With r²SCAN+rVV10 with the gap of HSE06, with independent particles, we obtain for MgTe in F-43m, No. 216 a film's extinction coefficient k at 193 nm of 1.89 and a film's refractive index n at 193 nm of 2.20.
With r²SCAN, we obtain for a Rh2Zr3Y2(001) slab in C2/c, No. 15 a work function of 3.54 eV.
Calculations on Zr2Ga in I4/mcm (spin-orbit: if heavy) with r²SCAN yield a resistivity at 300 K of a square wire 8 nm wide in r2SCAN, with any correction for spin-orbit coupling of 32.8 μΩ cm.
With r²SCAN, we obtain for orthorhombic Co2P a bulk modulus of 205 GPa.
Calculations on CrB2 in R-3m, No. 166 with r²SCAN yield a calculated band gap of 0.00 eV. In the lab, CrB2 (P6/mmm) shows a band gap of 0 eV (a metal, no gap).
Calculations on the (100) surface of CoRhP in F-43m (no spin) with r²SCAN yield a work function of 4.98 eV.
Calculations on the (221) surface of Ti2WRe in Fm-3m with GGA-PBEsol yield a work function of 4.17 eV.
With r²SCAN, we obtain for a Zn5Pd(10-10) slab in P-62m, No. 189 a surface energy of 0.98 J/m².